Simulation summary

DD-r2SCAN + one-dimensional multiphonon theory with HSE06 coupling gives As(Si)–Vac(Si) in 4H-SiC (space group No. 186) (both on k sites of Si, spin moment 2 μB in charge state -1 and 1 μB in charge state -2) (remark: the spin is unsure; from an extrapolated curve; such values missed their lab check badly, and real capture can be far faster) a direct MPE electron capture cross section at 300 K (initial charge -1) of 4.8e-21 cm².

HSE06 + one-dimensional multiphonon theory gives Ti(Hf)–N(i) in monoclinic HfO2 (overall spin moment 0 μB when the defect charge is +3, 1 μB when it is +2, metastable arrangement when it is +3) (remark: the host also self-traps holes; the repulsion is overstated; such values missed their lab check badly, and real capture can be far faster) a direct multiphonon hole capture cross-section at 300 K, charge state +2 of 7.7e-21 cm², a direct multiphonon hole capture cross-section at 150 K, charge state +2 of 2.4e-22 cm², a direct multiphonon hole capture cross-section at 450 K, charge state +2 of 3.5e-20 cm², a direct multiphonon hole capture coefficient at 300 K for the defect in charge state +2 of 5.1e-14 cm³/s and an apparent activation energy E_σ for hole capture at charge +2, from the cross-section near 300 K of 0.11 eV.

HISS + one-dimensional multiphonon theory with HSE06 coupling predicts that Li(Ga)–H(i) in beta-Ga2O3 (space group No. 12) (4-fold O-coordinated Ga site, mean distance 1.84 Å, total magnetic moment 1 μB for q = 0 and 0 μB for q = -1) (remark: the host also self-traps holes; from an extrapolated curve; near or past the s-wave limit, so it only shows fast capture; such values missed their lab check badly, and real capture can be far faster) has a direct multiphonon hole capture cross-section at 300 K, charge state -1 of 2.8e-14 cm².

DD-r2SCAN + one-dimensional multiphonon theory with HSE06 coupling predicts that the Cl(N) defect in wurtzite AlN (space group No. 186) (overall spin moment 1 μB when the defect charge is +1, 0 μB when it is 0, metastable arrangement when it is 0) (remark: near or past the s-wave limit, so it only shows fast capture; such values missed their lab check badly, and real capture can be far faster) has a direct MPE electron capture cross section at 300 K (initial charge +1) of 1.2e-12 cm².

r2SCAN + one-dimensional multiphonon theory with HSE06 coupling gives Ca(Ga)–Vac(Ga) in alpha-GaN (spin state with total moment 0 μB for defect charge 0 and 1 μB for defect charge -1) (remark: a lower electronic state was found; other routes probably dominate; such values missed their lab check badly, and real capture can be far faster) a direct multiphonon hole capture cross-section at 300 K, charge state -1 of 1.5e-15 cm².

r2SCAN + one-dimensional multiphonon theory with HSE06 coupling gives the Cr(Ti) defect in anatase TiO2 (space group No. 141) (spin state with total moment 2 μB for defect charge +2 and 1 μB for defect charge +1) (remark: the same atoms are lower as another defect; the spin is unsure; other routes probably dominate; such values missed their lab check badly, and real capture can be far faster) a direct MPE electron capture cross section at 300 K (initial charge +2) of 5.1e-19 cm².

HISS + one-dimensional multiphonon theory with HSE06 coupling gives Al on Ga's site next to interstitial O in InGaZnO4 (space group P2/m) (with its cations ordered, net spin 1 μB at charge +1 and 0 μB at charge 0) (remark: such values missed their lab check badly, and real capture can be far faster) a direct multiphonon hole capture cross-section at 300 K, charge state 0 of 7.5e-16 cm².

r2SCAN + one-dimensional multiphonon theory with HSE06 coupling gives B(Si)–Si(i) in diamond cubic Si (spin state with total moment 1 μB for defect charge 0 and 0 μB for defect charge -1) (remark: one charge is never the lowest (negative U); such values missed their lab check badly, and real capture can be far faster) a direct MPE electron capture cross section at 300 K (initial charge 0) of 2e-14 cm².